First-principles data

Formula	Case	Theory	Remark	Result
O_W in WSi2(112) (tetragonal, Si-terminated, site depth 1.2 Å)	oxygen relaxes away from the ideal site	rev-vdW-DF2	metastable, as the impurity lies lower away from the site	z(O) − z(top atoms of clean surface) -0.33 Å; off-site displacement of O 1.66 Å; O–Si NN distance 1.79 Å; AIM atomic charge q_O -1.64 e; maximum host-atom displacement 0.74 Å
O at a subsurface interstitial site of W(110)	1.8 O atoms/nm², lowest-energy site 2.15–4.3 Å below the surface	rev-vdW-DF2	-	z(O) − z(top atoms of clean surface) -3.63 Å; O–W NN distance 1.96 Å; AIM atomic charge q_O -1.25 e
subsurface interstitial O under the Si-terminated MnP-type RhSi(011) surface	axes b < a < c, 1.3 O atoms/nm², most stable site 2.15 to 4.3 Å deep	rev-vdW-DF2	a whole plane shifted sideways, so it may depend on the slab's size	z(O) − z(top atoms of clean surface) -3.08 Å; O–Si NN distance 1.69 Å; AIM atomic charge q_O -1.51 e
O at a subsurface interstitial site of the Co/Si-terminated CoSi(100) surface	1.3 O atoms/nm², lowest-energy site 2.15–4.3 Å below the surface	rev-vdW-DF2	-	z(O) − z(top atoms of clean surface) -2.92 Å; O–Si NN distance 1.73 Å; O–Co NN distance 1.85 Å; AIM atomic charge q_O -1.50 e
O at a subsurface interstitial site of Rh(100)	adsorbate density 10.4 O nm⁻² (6/cell), lowest-energy position of the weakest-bound atom for depths from 2.15 to 4.3 Å, remaining adsorbates on the surface	rev-vdW-DF2	the layer reconstructs the surface, and other reconstructions may be lower	z(O) − z(top atoms of clean surface) -2.63 Å; O–Rh NN distance 1.93 Å; distance between O and its nearest O neighbour in the adsorbed layer 4.16 Å; AIM atomic charge q_O -0.80 e
oxygen interstitial in the subsurface region of Al3Ta(110) (Al-terminated)	O coverage 4.3 atoms/nm² (3 per cell), most weakly bound atom at its most stable subsurface site within 2.15 Å of the surface, the rest staying adsorbed	rev-vdW-DF2	-	z(O) − z(top atoms of clean surface) -0.72 Å; O–Al NN distance 1.83 Å; O–Ta NN distance 2.10 Å; distance between O and its nearest O neighbour in the adsorbed layer 4.16 Å; AIM atomic charge q_O -1.72 e
oxygen interstitial in the subsurface region of Al3Ti(110) (Al-terminated)	1.4 O atoms/nm², lowest-energy site 2.15–5 Å below the surface	rev-vdW-DF2	-	z(O) − z(top atoms of clean surface) -3.75 Å; O–Ti NN distance 1.93 Å; O–Al NN distance 1.93 Å; AIM atomic charge q_O -1.80 e
O_Ru in RuAl(100) (Al-terminated, site depth 1.3 Å)	oxygen relaxes away from the ideal site	rev-vdW-DF2	-	z(O) − z(top atoms of clean surface) 0.75 Å; off-site displacement of O 2.05 Å; O–Al NN distance 1.85 Å; AIM atomic charge q_O -1.73 e; maximum host-atom displacement 0.41 Å
subsurface interstitial O under the Cu(100) surface	1.7 O atoms/nm², most stable site up to 2.15 Å deep	rev-vdW-DF2	-	z(O) − z(top atoms of clean surface) -1.65 Å; O–Cu NN distance 1.97 Å; AIM atomic charge q_O -1.07 e
O_Mo in MoSi2(112) (tetragonal, Si-terminated, site depth 1.1 Å)	oxygen relaxes away from the ideal site	rev-vdW-DF2	metastable, as the impurity lies over 1 eV lower away from the site	z(O) − z(top atoms of clean surface) -1.16 Å; off-site displacement of O 1.33 Å; O–Si NN distance 1.81 Å; AIM atomic charge q_O -1.66 e; maximum host-atom displacement 0.44 Å
O substituting for one Si atom at a depth of 4.1 Å in Si-terminated NbSi2(10-12)	oxygen relaxes away from the ideal site	rev-vdW-DF2	-	z(O) − z(top atoms of clean surface) -3.16 Å; off-site displacement of O 1.24 Å; O–Si NN distance 1.79 Å; O–Nb NN distance 2.02 Å; AIM atomic charge q_O -1.37 e; maximum host-atom displacement 0.21 Å
transition state for diffusion of O into the Si-terminated C54-TiSi2(111) surface	axes a < b < c, the most weakly bound atom of an adsorbed layer of 10.3 O atoms/nm² (7 per cell), with the others left on the surface, between its most stable site up to 2.15 Å deep and that 2.15 to 4.3 Å deep	rev-vdW-DF2	the clean surface is partly reconstructed	z(O) − z(top atoms of clean surface) -3.97 Å; O–Si NN distance 1.73 Å; O–Ti NN distance 1.98 Å; distance between O and its nearest O neighbour in the adsorbed layer 4.42 Å; AIM atomic charge q_O -1.62 e
single O-for-Ti substitution 4.2 Å under the Al-terminated (110) face of γ-phase TiAl	Miller indices refer to the four-atom cell, O relaxes away from the lattice site	rev-vdW-DF2	-	z(O) − z(top atoms of clean surface) -2.80 Å; off-site displacement of O 1.87 Å; O–Ti NN distance 2.03 Å; O–Al NN distance 2.05 Å; AIM atomic charge q_O -1.57 e; maximum host-atom displacement 0.11 Å
atomic O on the Ni-terminated δ-Ni2Si(100) surface	axes b < a < c, the most weakly bound atom of an adsorbed layer of 5.7 O atoms/nm² (3 per cell), with the others left on the surface, most stable site	rev-vdW-DF2	metastable, as a structure with a displaced host atom lies lower	z(O) − z(top atoms of clean surface) 0.66 Å; O–Si NN distance 1.62 Å; O–Ni NN distance 1.87 Å; distance between O and its nearest O neighbour in the adsorbed layer 3.63 Å; AIM atomic charge q_O -1.26 e
interstitial O impurity in the subsurface of Ru(10-15) (stepped)	1.0 O atoms/nm², lowest-energy site 2.15–4.3 Å below the surface	rev-vdW-DF2	-	z(O) − z(top atoms of clean surface) -3.38 Å; O–Ru NN distance 1.88 Å; AIM atomic charge q_O -0.92 e
oxygen interstitial in the subsurface region of Mo3Si(110) (Si-terminated)	energetically most favourable site up to 2.15 Å into the slab, at 1.5 O atoms per square nanometre	rev-vdW-DF2	-	z(O) − z(top atoms of clean surface) -0.78 Å; O–Mo NN distance 1.99 Å; AIM atomic charge q_O -1.16 e